Formula	Space group	Case	Functional	Remark	Result
fluorinated bixbyite Y2O3(111) slab with 3.1 bridge-site F atoms per nm² of surface	-	C atom (in C3H9Si; bonded to 3 H and Si; C-Si 1.85 Å) of reacted SiMe3Cl (split into C3H9Si (on O) and Cl (on Y)), 0.52 nm⁻² coverage	PBEsol ΔSCF on r2SCAN+rVV10 geometries	not checked against measurements; other products may be lower	core-level C 1s binding-energy shift (relative to C bonded to 3 H and Si in gaseous SiMe3Cl) -1.20 eV
the gas-phase dissociative ionization e⁻ + Cr(CO)4(NMe3) → Cr(CO)3(NMe3) + CO⁺ + 2 e⁻	-	-	PBE0-D3(BJ)//ωB97X-D3(BJ)	not checked against measurements	thermochemical threshold energy at 0 K 15.50 eV
Si dangling bond (backed by three O) with added S near the interface of SiO2 on Si0.75Ge0.25(001) strained to Si	-	in the amorphous SiO2, 3.6 Å away from interface 2	TASK	one site in one model; shallow levels aren't counted; a lower structure may be missing	stable charge across the gap of Si0.75Ge0.25 -1 e
p(2×2) asymmetric-dimer phase of clean Si0.5Ge0.5(100)	-	O atom (bonded to Mo, and to Si of the surface) of intact adsorbed MoO2Cl2, 0.82 nm⁻² coverage	r2SCAN on r2SCAN+rVV10 geometries	one random arrangement of the alloy; at best metastable, as a reacted form is lower; less sure, as electrons probably drifted into a level that the hole pulls down	Bader charge of O (with the core hole, counting its charge) -0.82 e; adsorbate's gain of Bader electrons with the core hole (which overstates the charge transfer) 0.47
zinc-blende GaSb	-	Zn_Ga center, ground-state configuration in each charge state	DD-r2SCAN	not checked against measurements	isotropic principal value of the elastic dipole (positive if it expands the crystal) (charge -1, Fermi level at the valence band top) -0.9 eV
polar Pca2₁ Hf0.5Zr0.5O2 containing Zn on 3.12% of cation sites together with compensating O-site vacancies on 1.56% of O sites	-	0% biaxial strain relative to the polar phase's (001) plane, lowest-energy orientation for this phase, one Zr16Hf15ZnO63 SQS cell	r2SCAN+rVV10	not checked against measurements	shortest edge of the pseudocubic cell 5.038 Å; middle edge of the pseudocubic cell 5.076 Å; longest edge of the pseudocubic cell 5.243 Å
B1 CaO with 4 substitutional Sr on the Ca sublattice per 16-formula-unit supercell	-	one quasi-random cell, stress-free, space group Fmm2, pseudocubic axes a ≤ b ≤ c, single domain at 0 K and fixed strain	r2SCAN+rVV10 with PBEsol's Born charges and ε∞	not checked against measurements	permittivity between fields of ±1 MV/cm (along c) 16.6; polarization induced by 1 MV/cm (along c) 1.38 μC/cm²; energy density stored at 1 MV/cm (along c) 0.69 J/cm³
Q³ α-cristobalite SiO2(101) surface (4.9 SiOH nm⁻²)	-	band of the O-H stretch of hydrogen-bonded OH bonded to Hf and Si (one mode per cell) at the reacting site after the step O-HfCl3* + H2O2 → O-HfCl2(OOH)* + HCl (earlier: HfCl4 binds at O-H and loses Cl as HCl), lateral cell size 1.6 nm²	DFT (PBEsol)	not checked against measurements; the product may have lower forms	infrared intensity (per cell, field normal to the surface) 15 km/mol
Cu(100) with no preadsorbed species	-	band of the symmetric C-H stretch of CH3 bonded to N (2 modes per cell) at the reacting site after the step SiMe3(NMe2) → SiMe3* + NMe2*, lateral cell size 1.0 nm²	rev-vdW-DF2	such values missed their lab check in r2SCAN+rVV10; the product may have lower forms	harmonic wavenumber (intensity-weighted mean) 2824 cm-1
amorphous In-Ga oxide (In:Ga = 2:1)	-	Ga atom (bonded to 5 O; 2.46 Å from the defect) at an O vacancy holding one H (charge +1; as H on metal; the missing O was bonded to 2 In and 2 Ga; nearest metals Ga at 2.0 Å, In at 2.0 Å, In at 2.2 Å, Ga at 2.5 Å and Ga at 3.7 Å)	HSE06 on r2SCAN geometries	such values missed their lab check; a learned potential made the glass	quadrupole coupling C_Q of ⁷¹Ga 19.2 MHz
TaN (WC-type), (10-11) twin boundary, O on N site	-	0.90 nm² per solute atom	DFT (r2SCAN)	not checked against measurements	segregation energy from a substitutional site in bulk TaN (negative if bound) (most stable site) -0.68 eV
the reaction RhCl(CO)2* → Rh(CO)2* + Cl* on Rh(211) precovered with 7.5 O per nm²	-	1.07 nm² cell	harmonic transition-state theory on r2SCAN+rVV10//rev-vdW-DF2	the same calculation in rev-vdW-DF2 missed its lab check on clean surfaces' barriers; the barrier may be too high, as the path starts above the reactants' lowest state; the layer rearranges into a higher form than its reference, and a lower one may exist; the slab's lower magnetic state isn't used; may be too fast, as any rise to the separated fragments isn't counted	log10 of the reaction probability per collision from the gas (300 °C, if the layer doesn't block it) 0.0
NH2/OH/NH-terminated a-Si2N2O (1.7, 3.4 and 3.4 groups/nm², respectively)	-	etch step (*N)(*O)2SiF + HF(g) → (*N)(*O)SiF2 + *OH (HF breaking the Si-O back bond), Si with F at 1.59 Å, O at 1.62 and 1.62 Å and N at 1.70 Å in the initial state, 1.62 Å bond ruptured, 1.18 nm² per cell	RPBE//r2SCAN+rVV10	not checked against measurements; its edge-sharing tetrahedra may be unusually reactive; one patch of a glass that a learned potential made; one site of one small amorphous model; the surface is metastable, as it has a lower form	reaction energy (from the separated reactants to the product) 0.02 eV
amorphous In-Zn-O with In:Zn = 1:2	-	H atom (of a hydroxyl; nearest O at 0.968 and 1.97 Å; its O has Zn at 2.07 Å (which has 5 O), Zn at 2.13 Å (4 O), In at 2.36 Å (6 O)) at interstitial H (charge +1; as a hydroxyl; nearest metals Zn at 2.5 Å, Zn at 2.5 Å, Zn at 2.7 Å, Zn at 2.7 Å and In at 2.8 Å)	LAK on r2SCAN geometries	such values missed their lab check, which had only other elements; a learned potential made the glass	quadrupole coupling C_Q of ²H 0.289 MHz; field-gradient asymmetry η 0.05
bare Ru(10-10)	-	ordered monolayer of the phosphonic acid C12H27O3P (R-PO(OH)2 → RPO3H* + ½ H2, R = dodecyl), 3.49 molecules per nm², 2 per cell	optB88-vdW on rev-vdW-DF2 geometries	not checked against measurements	reaction energy per molecule (from the uncoated surface and the gas, negative if favourable) -3.77 eV
rhombohedral Sb2Te3	-	Ru_i center	hybrid DFT (HSE06)	an unsure finite-size correction; a lower state may be missing; spin-orbit coupling matters here, and is left out; less sure for a partly filled d or f shell; a charge may not be stable; this method missed its lab check	transition level above valence band (+1/-2) 0.24 eV
WSi2	I4/mmm	additional atom of aluminum, kick-out configuration on an Si site	DFT (r2SCAN)	-	magnetic moment of Al 0 μB; relaxation volume 20.8 Å³; shortest Al-Si distance 2.49 Å; shortest Al-W distance 2.59 Å
slab model of the orthorhombic Pca21 Hf0.5Zr0.5O2 (001) surface (free-standing, 6 cation layers)	-	polar axis c, Hf and Zr in alternate planes, 1×2 cell, with 2 × (OH⁻ added on the positive face and H⁺ added on the negative face), doped with 1 La for Hf and 1 F for O per 53 Å² cell, dopants in the outermost cation layer at the polarization's negative face	r2SCAN+rVV10	not checked against measurements	solution energy (taking up hexagonal La2O3 and HF and giving off monoclinic HfO2 and H2O) -2.832 eV per La
Al(CH3)3 adsorbed on the mixed aluminum/scandium-terminated (111) face of Al3Sc already covered with 5.2 iodine atoms per square nanometer	-	simulation cell of 1.16 nm² in the surface plane	optB88-vdW//rev-vdW-DF2	the same calculation in rev-vdW-DF2 missed its lab check on clean surfaces; it binds differently on the clean surface	change in adsorption energy from the clean surface (positive if weaker) 0.42 eV
dimer-reconstructed Si(100)-(2×1) surface with each dimer atom capped by one F	-	etch step (*Si)2(*SiF)SiF + F(g) → (*Si)(*SiF)SiF2 + *Si• (F• breaking the Si-Si back bond), lateral cell area of 1.18 nm²	RPBE//r2SCAN+rVV10	not checked against measurements; the path was followed in a higher electronic state	reaction energy (from the separated reactants to the product) -3.32 eV
reaction 1/2 W(s) + HI(g) → 1/2 WI2(s) + 1/2 H2(g)	-	-	r2SCAN+rVV10//rev-vdW-DF2	not checked against measurements	electronic reaction energy -0.69 eV; reaction free energy with each gas at 1 bar (200 °C) -0.21 eV; reaction free energy with each gas at 1 bar (300 °C) -0.12 eV; reaction free energy with each gas at 1 bar (400 °C) -0.03 eV
a free-standing (110) film of 6 cation layers cut from rutile (P42/mnm) GeO2	-	2×1 cell, bare, doped with 2 Y for Ge and 1 O vacancy per 36 Å² cell, dopants in the second cation layer	r2SCAN on r2SCAN+rVV10 geometries	not checked against measurements	solution energy (taking up bixbyite Y2O3 and giving off rutile GeO2) 1.201 eV per Y; change on doping in the vacuum-level step (face near the dopants minus far face) -0.46 eV
α-GaN	-	Sn_Ga–H_i complex, total spin moment of 0 μB in the +2 charge state and 1 μB in the +1 charge state, with a metastable structure in the +2 charge state	hybrid DFT (HSE06)	one charge is never the lowest (negative U); the pair isn't bound at some charges	transition level above valence band (+2/+1) 2.31 eV; transition level below conduction band (+2/+1) 0.90 eV
the gas-phase dissociative electron attachment e⁻ + SiMe3(OAc) → SiMe2(OAc) + CH3⁻	-	-	CCSD(T)//ωB97X-D3(BJ)	not checked against measurements	thermochemical threshold energy at 0 K 3.87 eV
reaction Ni(CH2CHCH2)(Cp)* → Ni(cyclo[CCHCHCHCH])(CH2CHCH2)* + H* on Si-terminated NiSi2(111) precovered with 7.8 Cl per nm²	-	simulation cell of 1.15 nm² in the surface plane	harmonic transition-state theory on rev-vdW-DF2	this method missed its lab check on clean surfaces' barriers; the surface itself rearranges; the layer rearranges into a higher form than its reference, and a lower one may exist; a lower path may have been missed; may be too fast, as any rise to the separated fragments isn't counted	log10 of the forward rate constant in s⁻¹ (200 °C) -10.4; log10 of the forward rate constant in s⁻¹ (300 °C) -6.6; log10 of the forward rate constant in s⁻¹ (400 °C) -3.9; log10 of the reaction probability per collision from the gas (300 °C, if the layer doesn't block it) -18.2
amorphous Ga-Zn-O with Ga:Zn = 5:1	-	O vacancy with one H 2.3 Å away (charge 0; as H on metal; the missing O was bonded to 3 Ga; the metals nearest to the vacant site are Ga at 1.8 Å, Ga at 2.0 Å, Ga at 2.2 Å, Ga at 3.1 Å and Zn at 3.4 Å)	DFT (r2SCAN)	not checked against measurements; a learned potential made the glass; this form is never the stable one in HSE06	standard deviation of the whole ESR pattern from In, Ga and H hyperfine splittings 79.5 mT; standard deviation of the whole ESR pattern from In, Ga and H hyperfine splittings (without the nucleus that adds most) 4.6 mT; participation ratio of the spin (as a share of a cell of about 170 atoms) 0.031
reactant complex of the gas-phase protolysis Ti(N(CH3)2)3Cp + CH3OH → Ti(N(CH3)2)3(CH3O) + CpH	-	multiplicity = 1	r2SCAN-D4//ωB97X-D3(BJ)	not checked against measurements	enthalpy at 298 K relative to the separated reactants -28.9 kJ/mol
SiO2 on Si0.5Ge0.5(001) coherently strained to Si	-	Si dangling bond (backed by two Si and one Ge, a centre of the Pb family) near the interface, 0.9 Å into the Si0.5Ge0.5 from interface 1, total charge 0, reaction: Si-F + H2O → Si-OH + HF	HISS	one path at one site in one model; the reactants have a lower arrangement; not checked against measurements	forward barrier 0.95 eV; reaction energy (final less initial state) -0.11 eV
an extra Ag atom in amorphous Si3N4	-	charge +1, Fermi level at mid-gap, mean over cells' lowest sites	DFT (r2SCAN)	not checked against measurements; a learned potential made the glass; the guest binds to a flaw of the glass in some cells	solution energy (against bulk Ag) 1.59 eV; solution energy (against a free Ag atom) -1.28 eV
reaction Si2Cl6* → SiCl2SiCl3* + Cl* on Si-terminated PtSi(011) (axes b < a < c) precovered with 3.8 CH2CHCH2 per nm²	-	simulation cell of 1.58 nm² in the surface plane	harmonic transition-state theory on r2SCAN+rVV10//rev-vdW-DF2	the same calculation in rev-vdW-DF2 missed its lab check on clean surfaces' barriers; the barrier may be too high, as the path starts above the reactants' lowest state; the barrier may be too low, as DFT didn't follow the whole path; may be too fast, as any rise to the separated fragments isn't counted	log10 of the forward rate constant in s⁻¹ (200 °C) -2.4; log10 of the forward rate constant in s⁻¹ (300 °C) 0.3; log10 of the forward rate constant in s⁻¹ (400 °C) 2.3; log10 of the reaction probability per collision from the gas (300 °C, if the layer doesn't block it) -11.3
amorphous In-Ga-O with In:Ga = 1:2	-	Ga atom (bonded to 5 O; to 4 O without the defect; 3.08 Å from the defect) at an O vacancy (charge +2; the missing O was bonded to 2 Ga; nearest metals Ga at 1.9 Å, Ga at 2.7 Å, Ga at 2.8 Å, In at 2.8 Å and Ga at 3.1 Å)	DFT (r2SCAN)	not checked against measurements; a learned potential made the glass; without the cell's charged background, about 0.2 eV higher per unit of positive charge; with the core hole its sign may differ	initial-state Ga 1s binding-energy shift (relative to its element's mean in the defect-free film) 0.01 eV; initial-state Ga 1s binding-energy shift (relative to the same atom without the defect) -0.18 eV
CoSi2	Fm-3m	Sb_Co center, chemical-potential range limited by precipitation of the pure elements or by vacancies forming spontaneously, without other compounds as competing phases	RPBE on r2SCAN geometries	not checked against measurements	solution energy (Co-rich, Sb from bulk Sb) 3.82 eV; solution energy (Si-rich, Sb from bulk Sb) 2.58 eV